Calculated properties

| formula | symmetry | case | theory | remark | quadrupole coupling eQVzz/h of ¹⁷O [MHz] |
|---|---|---|---|---|---|
| monoclinic ZrO2 | P21/c, No. 14 | As_O defect, charge +2, spin 1/2, on the O site with 3 Zr at a mean 2.09 Å, about C1 symmetry, nucleus: O with 3 Zr at 2.10 to 2.23 Å and 1 As at 2.28 Å, 2.28 Å from the atom with the most spin | r2SCAN on HSE06 geometries | this charge is never the stable one; the sign means little, as η is near 1 | 1.96 |